| formula | system | functional | remark | result |
|---|---|---|---|---|
| SiH3N(CH3)2* → SiH2N(CH3)2* + H* on the Si-terminated Mo3Si(110) surface with 3.7 N(CH3)2/nm² preadsorbed | slab cell with a surface area of 1.35 nm² | rev-vdW-DF2 | this method missed its lab check on clean surfaces' barriers; the layer rearranges into a higher form than its reference, and a lower one may exist; the search may have missed a lower arrangement of the layer; any barrier to entering the layer is left out | energy of the transition state relative to the gas-phase reactant -1.11 eV |
| AlH(CH3)2* → Al(CH3)2* + H* on Sc-precovered Al/Sc-terminated Al3Sc(111) (10.3 Sc/nm²) | slab cell with a surface area of 1.16 nm² | r2SCAN+rVV10//rev-vdW-DF2 | the same calculation in rev-vdW-DF2 missed its lab check on clean surfaces' barriers; may include the slab's own magnetism | energy of the transition state relative to the gas-phase reactant -2.70 eV |
| the reaction Pt(CH2CHCH2)2* → Pt(CH2CHCH2)(CH2CHCH)* + H* on Si-terminated PtSi(011) (axes b < a < c) precovered with 3.8 CH3 per nm² | 1.58 nm² cell | r2SCAN+rVV10//rev-vdW-DF2 | the same calculation in rev-vdW-DF2 missed its lab check on clean surfaces' barriers; the barrier may be too high, as the path starts above the reactants' lowest state; the layer rearranges into a higher form than its reference, and a lower one may exist; the barrier may be too low, as DFT didn't follow the whole path | energy of the transition state relative to the gas-phase reactant -1.26 eV; energy of the transition state less that on the clean surface, both relative to the gas 2.19 eV |
| the reaction N2H4* → 2 NH2* on Ir(111) precovered with 7.8 Cl per nm² | 1.03 nm² cell | rev-vdW-DF2 | this method missed its lab check on clean surfaces' barriers; the search may have missed a lower arrangement of the layer; any barrier to entering the layer is left out; the saddle is mainly another motion than the bond's breaking | energy of the transition state relative to the gas-phase reactant -1.13 eV |
| Br transfer to the surface (MoBr4* → MoBr3* + Br*) on the Si-terminated (112) slab of tetragonal MoSi2 with a preadsorbed Cl layer of 8.1 atoms nm⁻² | slab cell with a surface area of 1.24 nm² | RPBE//rev-vdW-DF2 | the layer has a lower arrangement that the search missed; the saddle has no imaginary mode on a rigid slab; the surface itself rearranges; the layer rearranges into a higher form than its reference, and a lower one may exist; may include a further rebuilding of the surface | energy of the transition state relative to the gas-phase reactant 3.74 eV |
| reaction RhCp(CO)2* → RhCp(CO)* + CO* on Rh(211) | - | rev-vdW-DF2 | this method missed its lab check; the path may not begin at the reactant's pose; it probably has a faster way to split | energy of the transition state relative to the gas-phase reactant -4.62 eV |
| reaction Ru(cymene)(chd)* → Ru(cyclo[C(CH(CH2)(CH3))CHCHC(CH3)CHCH])(chd)* + H* on Ru(10-15) precovered with 5.9 O per nm² | 1.69 nm² cell, chd: 1,3-cyclohexadiene, cymene: p-cymene | rev-vdW-DF2 | this method missed its lab check on clean surfaces' barriers; the layer rearranges into a higher form than its reference, and a lower one may exist; the search may have missed a lower arrangement of the layer | energy of the transition state relative to the gas-phase reactant -2.65 eV |
| reaction Cu(hfac)(cod)* → Cu(cod)* + hfac* on Al-terminated θ-CuAl2(001) precovered with 21.9 Cu per nm² | 1.83 nm² cell, cod: 1,5-cyclooctadiene, hfac: hexafluoroacetylacetonate | RPBE//rev-vdW-DF2 | the saddle has no imaginary mode on a rigid slab; the surface itself rearranges; counts from the reactant's rearranged layer; the layer is metastable; an earlier saddle may be higher | energy of the transition state relative to the gas-phase reactant 0.46 eV |
| surface reaction Si3H8(ads) → SiH3SiHSiH3(ads) + H(ads) on Ni/Si-terminated NiSi(111) initially covered with CO at 8.6 per nm² | slab cell with a surface area of 1.16 nm² | rev-vdW-DF2 | this method missed its lab check on clean surfaces' barriers; the barrier may be too high, as the path starts above the reactants' lowest state; the surface itself rearranges; the layer rearranges into a higher form than its reference, and a lower one may exist | energy of the transition state relative to the gas-phase reactant 1.29 eV |
| NbF5* → NbF4* + F* on the Si-terminated NbSi2(10-12) surface with 3.3 N(CH3)2/nm² preadsorbed | slab cell with a surface area of 1.53 nm² | optB88-vdW//rev-vdW-DF2 | the same calculation in rev-vdW-DF2 missed its lab check on clean surfaces' barriers; the surface itself rearranges; the search may have missed a lower arrangement of the layer | energy of the transition state relative to the gas-phase reactant -1.06 eV; energy of the transition state less that on the clean surface, both relative to the gas -0.29 eV |
| reaction Ni(CH2CHCH2)(Cp)* → Ni(CH2CCH2)(Cp)* + H* on Ni-terminated δ-Ni2Si(100) (axes b < a < c) precovered with 7.6 H per nm² | slab cell with a surface area of 1.05 nm² | optB88-vdW//rev-vdW-DF2 | the same calculation in rev-vdW-DF2 missed its lab check on clean surfaces' barriers; the surface itself rearranges; the layer rearranges into a higher form than its reference, and a lower one may exist; only an estimate, as no saddle converged | energy of the transition state relative to the gas-phase reactant -0.79 eV |
| reaction NiCp(NO)* → Ni(cyclo[CCHCHCHCH])(NO)* + H* on Si-terminated NiSi2(111) precovered with 7.8 H per nm² | slab cell with a surface area of 1.15 nm² | RPBE//rev-vdW-DF2 | the surface itself rearranges; the layer rearranges into a higher form than its reference, and a lower one may exist | energy of the transition state relative to the gas-phase reactant 2.63 eV |
| HI* dissociation into H* and I* on O-precovered, Si-terminated tetragonal WSi2(112) (14.5 O/nm²) | slab cell with a surface area of 1.24 nm² | optB88-vdW//rev-vdW-DF2 | the same calculation in rev-vdW-DF2 missed its lab check on clean surfaces' barriers; the layer has a lower arrangement that the search missed; the barrier may be too high, as the path starts above the reactants' lowest state; the surface itself rearranges; the layer rearranges into a higher form than its reference, and a lower one may exist; may include a further rebuilding of the surface | energy of the transition state relative to the gas-phase reactant 1.71 eV |
| reaction CoCp(CO)2* → Co(cyclo[CCHCHCHCH])(CO)2* + H* on Co/Si-terminated CoSi(100) precovered with 14.1 Si per nm² | slab cell with a surface area of 1.56 nm² | r2SCAN+rVV10//rev-vdW-DF2 | the same calculation in rev-vdW-DF2 missed its lab check on clean surfaces' barriers; the barrier may be too high, as the path starts above the reactants' lowest state; the surface itself rearranges; the slab's lower magnetic state isn't used | energy of the transition state relative to the gas-phase reactant 0.07 eV |
| the reaction SiH3CH3* → SiH2CH3* + H* on Si-terminated TaSi2(10-12) precovered with 15.7 F per nm² | 1.53 nm² cell | optB88-vdW//rev-vdW-DF2 | the same calculation in rev-vdW-DF2 missed its lab check on clean surfaces' barriers; the layer has a lower arrangement that the search missed; the surface itself rearranges; counts from the reactant's rearranged layer; the search may have missed a lower arrangement of the layer; may include a further rebuilding of the surface; any barrier to entering the layer is left out | energy of the transition state relative to the gas-phase reactant 0.19 eV |
| reaction MoCp2Cl2* → MoCp2Cl* + Cl* on Mo(110) precovered with 11.4 Si per nm² | slab cell with a surface area of 1.75 nm² | optB88-vdW//rev-vdW-DF2 | the same calculation in rev-vdW-DF2 missed its lab check on clean surfaces' barriers | energy of the transition state relative to the gas-phase reactant -1.05 eV |
| reaction Ni(iPr-amd)2* → Ni(CH3CH(CH3)NC(CH3)NC(CH3)CH3)(iPr-amd)* + H* on Al/Ni-terminated NiAl(110) precovered with 8.5 H per nm² | 1.64 nm² cell, iPr-amd: N,N'-diisopropylacetamidinate | optB88-vdW//rev-vdW-DF2 | the same calculation in rev-vdW-DF2 missed its lab check on clean surfaces' barriers; the barrier may be far too high, as the path may not begin at the reactant's lowest pose; the surface itself rearranges; any barrier to entering the layer is left out | energy of the transition state relative to the gas-phase reactant -1.12 eV |
| the reaction AlI3* → AlI2* + I* on Al-terminated γ-TiAl(110) precovered with 3.7 CH3CH(CH3)O per nm² | 1.37 nm² cell | optB88-vdW//rev-vdW-DF2 | the same calculation in rev-vdW-DF2 missed its lab check on clean surfaces' barriers; the saddle has no imaginary mode on a rigid slab; the layer rearranges into a higher form than its reference, and a lower one may exist; the search may have missed a lower arrangement of the layer; the barrier may be too low, as DFT didn't follow the whole path; any barrier to entering the layer is left out; an earlier saddle may be higher | energy of the transition state relative to the gas-phase reactant -0.63 eV |
| the reaction Al(EtCp)I2* → Al(EtCp)I* + I* on Al-terminated Ni2Al3(10-11) | - | RPBE//rev-vdW-DF2 | - | energy of the transition state relative to the gas-phase reactant -1.19 eV |
| reaction Ru(acac)2(CO)2* → Ru(CH3C(O)CC(CH3)O)(acac)(CO)2* + H* on Al-terminated RuAl(100) precovered with 22.3 Ru per nm² | 1.61 nm² cell, acac: acetylacetonate | r2SCAN+rVV10//rev-vdW-DF2 | the same calculation in rev-vdW-DF2 missed its lab check on clean surfaces' barriers; the program warned about an electronic state; the search may have missed a lower arrangement of the layer | energy of the transition state relative to the gas-phase reactant -4.66 eV |
| HCl dissociation (HCl* → Cl* + H*) on Al/Co-terminated CoAl(110) carrying 7.7 preadsorbed Cl per square nanometre | slab cell with a surface area of 0.91 nm² | r2SCAN+rVV10//rev-vdW-DF2 | the same calculation in rev-vdW-DF2 missed its lab check on clean surfaces' barriers; any barrier to entering the layer is left out; the saddle is mainly another motion than the bond's breaking; the slab's lower magnetic state isn't used | energy of the transition state relative to the gas-phase reactant 0.13 eV |
| reaction Si3H8* → SiH3SiH2SiH2* + H* on Si-terminated IrSi(011) (axes b < a < c) precovered with 2.5 CH2CHCH2 per nm² | slab cell with a surface area of 1.57 nm² | RPBE//rev-vdW-DF2 | the saddle has no imaginary mode on a rigid slab; the layer rearranges into a higher form than its reference, and a lower one may exist; any barrier to entering the layer is left out; the saddle is mainly another motion than the bond's breaking | energy of the transition state relative to the gas-phase reactant 1.18 eV |
| the reaction Co(tmeda)Cl2* → Co(CH3N(CH2)CH2CH2N(CH3)CH3)Cl2* + H* on Si-terminated CoSi2(111) precovered with 16.1 Si per nm² | 1.49 nm² cell, tmeda: tetramethylethylenediamine | optB88-vdW//rev-vdW-DF2 | the same calculation in rev-vdW-DF2 missed its lab check on clean surfaces' barriers; only an estimate, as no saddle converged; a reactant or product has no intact minimum | energy of the transition state relative to the gas-phase reactant -0.09 eV |